Calculations on the aqueous cleavage of the Si-O bond of SiH2(SiH3)-OH (a cluster model of silicon) by acid hydrolysis with H3O⁺ (3 further explicit waters, etchant at 1 mol/L, associative path) with LC-ωPBE-D3(BJ)/SMD//B3LYP-D4 (remark: this method missed its lab check; in ωB97M-V/SMD it lies below a neighboring minimum, so is no barrier from that side; probably too high, as the hydronium must stay beside the bond) yield a free energy of TS1 (Si–O formation with H transfer) relative to the isolated reactants at 25 °C of 37.8 kJ mol⁻¹ and a ΔG(separated reactants → TS2) for Si–O bond cleavage with transfer of hydrogen at 25 °C of 47.6 kJ mol⁻¹.
Calculations on [Y(NH$_{2}$O)(H$_{2}$O)$_{6}$]2+ in water (distorted dodecahedral, singlet, ligand bound by 1 O on N and 1 amine N; ligand, in any protonation state: hydroxylamine) with ωB97M-V/SMD//B3LYP-D4 with no outer waters yield a highest occupied molecular orbital (HOMO) energy of -9.374 eV, an E(LUMO) (may correspond to a diffuse state) of 0.340 eV, a ΔE$_{solv}$ (continuum model) of -911.6 kJ mol⁻¹ and a molecular dipole moment referenced to the center of mass of 12.23 D.
With r2SCAN, we obtain for a vacancy of Hf next to a vacancy of O in monoclinic HfO2 (P21/c) (on the O site with 3 Hf neighbours at a mean 2.08 Å, net spin 0 μB at charge 0 and 1 μB at charge -1, in a metastable form at charge 0) (remark: one charge is never the lowest (negative U); from an extrapolated curve; such values missed their lab check) a lattice relaxation energy in charge state 0, starting from the relaxed structure of charge state -1 of 2.60 eV and a lattice relaxation energy in charge state -1, starting from the relaxed structure of charge state 0 of 4.35 eV.
Calculations on a Zn atom (with a share of the trapped electrons; neighbours O at 1.93, 1.98 and 2.05 Å; nearest metal In at 2.56 Å; 2.19 Å from the defect) at an O vacancy holding one H (charge -1; as H on metal; the missing O was bonded to 2 In, 1 Ga and 1 Zn; nearest metals Ga at 2.1 Å, In at 2.2 Å, Zn at 2.2 Å, In at 2.4 Å and Zn at 3.2 Å) in a-InGaZnO (In:Ga:Zn = 1:3:2) with HSE06 on r2SCAN geometries (remark: such values missed their lab check; a learned potential made the glass; it may ionize in a larger cell; metals trap two of the electrons, and in HSE06 such forms are almost never as stable as charge +1) yield a ⁶⁷Zn quadrupolar coupling constant C_Q of 16.2 MHz and a η$_{Q}$ of 0.51.
Calculations on the removal of one surface atom as SiF4(g) on α-quartz SiO2(10-10) with 7.6 vicinal silanols per nm², after replacing 5.3 OH per nm² by F (1.31 nm² cell) with RPBE//r2SCAN+rVV10 (remark: not checked against measurements; an upper bound) yield a lowest removal energy found among the sites, with any ligands supplied by the surface of 3.63 eV.
Calculations on the reaction HBr(g) → HBr(surface, split or whole) on surface formed by adsorbing HBr on bare GaAs(110) at an areal density of 0.7 nm⁻² (1.35 nm² cell) with RPBE//r2SCAN+rVV10 (remark: r2SCAN+rVV10 missed its lab check on metals) yield a cumulative average reaction energy up to this coverage, starting from zero of -0.82 eV.
With HSE06, we obtain for Cl on C's site next to vanadium (V, which isn't a vacancy) on Si's site in 4H-SiC (P63mc) (4H polytype, charge -1, spin 3/2, on the hexagonal site of C and the hexagonal site of Si, about Cs symmetry, nucleus: V with 3 C at 1.99 to 2.00 Å and 1 Cl at 2.34 Å, part of the defect and with the most spin) (remark: not checked against measurements) a quadrupole coupling constant e²qQ/h for ⁵¹V of 1.26 MHz and a quadrupolar asymmetry parameter η$_{Q}$ of 0.74.
With r2SCAN, we obtain for an N vacancy with added O near the interface of Si3N4 on Si(001) (2.1 Å into the amorphous Si3N4 from interface 1) (remark: one site in one model; a lower state of another sort isn't counted; not checked against measurements) a binding energy with respect to atomic O (positive = exothermic binding), q = +1 → +1 of 8.74 eV and an E$_{b}$ vs. free O atom (E$_{F}$ = E$_{V}$ of Si, positive if bound) of 8.74 eV.
With rev-vdW-DF2, we obtain for HCOO on the Ru(10$\bar{1}$5) surface at a 2,3-dimethyl-1,3-butadiene precoverage of 1.2 molecules nm⁻² (1.69 nm² cell, dmbd: 2,3-dimethylbutadiene) a shortest O-Ru distance (adsorbate O, surface Ru) of 2.08 Å, a length of the O–C bond in the adsorbed state of 1.27 Å and a length of the C–H bond in the adsorbed state of 1.11 Å.
With PBEsol, we obtain for the band of the bend of GeH bonded to three Si (2 modes per cell) at the reacting site after the step O-H* + MoO2Cl2 → O-MoO2Cl* + HCl on Si0.5Ge0.5(100), with OH on each dimer's Si and H on its Ge, on alternate sides of the row (1.2 nm² cell) (remark: not checked against measurements; one random arrangement of the alloy; the product may have lower forms) an I$_{IR}$ per cell (E ⊥ surface) of 0.3 km/mol.
Calculations on the surface reaction Si$_{2}$Cl$_{6}$(a) → SiCl$_{2}$SiCl$_{3}$(a) + Cl(a) on the Si termination of TaSi$_{2}$(10$\bar{1}$2) in the presence of 11.8 preadsorbed Si atoms per nm² (1.53 nm² cell) with harmonic transition-state theory on rev-vdW-DF2 (remark: this method missed its lab check on clean surfaces' barriers; may be too fast, as any rise to the separated fragments isn't counted) yield a log10 of the forward rate coefficient in s⁻¹ at 200 °C of 5.5, a log10 of the forward rate coefficient in s⁻¹ at 300 °C of 6.7, a log10 of the forward rate coefficient in s⁻¹ at 400 °C of 7.5 and a log10 of the reactive sticking coefficient at 300 °C of -4.8.
With transition-state theory on r2SCAN+rVV10, we obtain for the reaction SiH2Br2(g) → SiH2Br* + Br* (dissociative adsorption) at two neighbouring rebonded atoms at a step's foot (bare Si and bare Si) on Si(001)-(2×1):H surface with SB steps of the rebonded type, bare only at the reaction site (4.73 nm² cell) (remark: this method missed its lab check on barriers; a lower path may exist) a log10 of the gas-surface reaction rate in s⁻¹ per free site at a reactant gas pressure of 1 Torr and 400 °C of 3.1, a log10 of the gas-surface reaction rate in s⁻¹ per free site at a reactant gas pressure of 1 Torr and 600 °C of 2.7, a log10 of the gas-surface reaction rate in s⁻¹ per free site at a reactant gas pressure of 1 Torr and 800 °C of 2.4 and a log10 of the gas-surface reaction rate in s⁻¹ per free site at a reactant gas pressure of 1 Torr and 1000 °C of 2.3.